{"formula": "unsupported (110) nanosheet comprising 3 cationic layers of c-ZrO₂ (Fm-3m)", "case": "uncovered surfaces, symmetry kept fixed", "xc": "r2SCAN+rVV10", "remark": "not checked against measurements; keeps its phase only while its symmetry is held", "surface stress along the cell's 5.08 Å edge (positive if tensile) [N/m]": -1.22, "surface stress perpendicular to the cell's 5.08 Å edge (positive if tensile) [N/m]": 6.59, "magnitude of the shear surface stress along the cell's 5.08 Å edge [N/m]": 0.01}